melt-quenched amorphous InGaZnO₄ (quench rate 270 K/ps), In atom (bonded to 5 O; 3.88 Å from the defect) at an O vacancy (charge +2; the missing O was bonded to 3 In; nearest metals In at 2.3 Å, In at 2.5 Å, In at 2.7 Å, In at 3.2 Å and Ga at 3.5 Å) | r2SCAN (remark: such values missed their lab check, which had only other elements; a learned potential made the glass; the sign means little, as η is near 1) | indium-115 quadrupolar coupling C_Q -126 MHz | electric-field-gradient (EFG) asymmetry η 0.94
amorphous In-Zn mixed oxide with a molar In-to-Zn ratio of 1:1, In atom (bonded to 6 O; 2.82 Å from the defect) at interstitial H (charge -1; as a hydroxyl; nearest metals Zn at 2.5 Å, In at 2.6 Å, In at 2.7 Å, Zn at 2.8 Å and In at 2.8 Å) | r2SCAN (remark: such values missed their lab check, which had only other elements; a learned potential made the glass; it may ionize in a larger cell; metals trap two of the electrons, and in HSE06 such forms are almost never as stable as charge +1; includes a lasting rearrangement of the glass) | indium-115 quadrupolar coupling C_Q -93 MHz | electric-field-gradient (EFG) asymmetry η 0.41
amorphous indium gallium zinc oxide with an atomic ratio of In:Ga:Zn = 10:1:1, In atom (bonded to 5 O; to 6 O without the defect; 2.33 Å from the defect) at an O vacancy holding one H (charge +1; as H on metal; the missing O was bonded to 3 In; nearest metals In at 2.0 Å, In at 2.3 Å, In at 2.4 Å, In at 3.1 Å and In at 3.6 Å) | LAK on r2SCAN geometries (remark: such values missed their lab check, which had only other elements; a learned potential made the glass) | indium-115 quadrupolar coupling C_Q 342 MHz
amorphous indium gallium zinc oxide with an atomic ratio of In:Ga:Zn = 2:1:1, In atom (bonded to 5 O; 2.70 Å from the defect) at interstitial H (charge -1; as H on metal; nearest metals Ga at 1.6 Å, Zn at 2.4 Å, In at 2.7 Å, In at 3.3 Å and In at 3.3 Å) | LAK on r2SCAN geometries (remark: such values missed their lab check, which had only other elements; a learned potential made the glass; usually not the lowest form at this charge) | indium-115 quadrupolar coupling C_Q -240 MHz